Calculated properties

formula & system & functional & remark & share of the named motion in the band [%] \\
\hline
α-cristobalite SiO$_{2}$(101) with a single-silanol density of 4.9 nm⁻² & band of the rock of CH3 bonded to Si (mixed with the antisymmetric Si-C stretch of CH3 bonded to Si; the 3rd highest in wavenumber of 3 such; 2 modes per cell) at the reacting site before the step O-SiMe3* + Sn(NMe2)4 → O-Sn(NMe2)3* + SiMe3(NMe2) (earlier: SiMe3(NMe2) binds at O-H and loses NMe2 as HNMe2), cell area 1.6 nm² & r²SCAN+rVV10 & - & 70 \\
bare Ru(0001) & band of the rock of CH3 bonded to C (the 3rd highest in wavenumber of 4 such; 2 modes per cell) at the reacting site after the step AlMe2(OiPr) → AlMe(OiPr)* + Me*, 1.0 nm² cell & r²SCAN+rVV10 & the product may have lower forms & 71 \\
hydroxylated α-Al$_{2}$O$_{3}$(0001) with a bridging OH density of 15.3 nm⁻² & band of the bend of OH bonded to two Al (the 3rd highest in wavenumber of 4 such; one mode per cell) at the reacting site after the step O-H* + Si(nPr)Cl3 → O-Si(nPr)Cl2* + HCl, cell area 1.4 nm² & r²SCAN+rVV10 & the product may have lower forms & 74 \\
dimerized Si(100) slab (2×1 reconstruction, one terminal H per dimer atom) & band of the wag of BH2 bonded to B (mixed with the wag of H bonded to two B; torsion of BH2 bonded to B; one mode per cell) at the reacting site after the step Si-H* + B2H6 → Si-B2H5* + H2, cell area 1.2 nm² & r²SCAN+rVV10 & the product may have lower forms & 53 \\
β-Si$_{3}$N$_{4}$(0001) with surface densities of 6.0 nm⁻² for NH$_{2}$ and 6.0 nm⁻² for NH & band of the rock of CH3 bonded to C (mixed with the skeletal bend at Mo bonded to four N; the 4th highest in wavenumber of 4 such; one mode per cell) at the reacting site after the step N-H* + Mo(NtBu)2(NMe2)2 → N-Mo(NtBu)2(NMe2)* + HNMe2, cell area 1.5 nm² & r²SCAN+rVV10 & the product may have lower forms; less sure, as it couples to atoms that were held & 23 \\
clean Mo(110) surface & band of the antisymmetric stretch of H bonded to Mo and Si (mixed with the symmetric stretch of H bonded to Mo and Si; 2 modes per cell) at the reacting site after the step SiH2Cl2 → SiH2Cl* + Cl*, cell area 1.1 nm² & r²SCAN+rVV10 & the product may have lower forms & 70 \\
hydroxylated (001) face of monoclinic-phase HfO$_{2}$ with bridge-bonded OH at an areal density of 7.6 nm⁻² & band of the skeletal bend at Hf bonded to six O (mixed with the skeletal bend at Mo bonded to Cl and five O; Mo-O stretch of O bonded to two Hf and Mo; one mode per cell) at the reacting site after the step O-H* + MoO2Cl2 → O-MoO2Cl* + HCl, cell area 1.1 nm² & r²SCAN+rVV10 & the product may have lower forms; less sure, as it couples to atoms that were held & 17 \\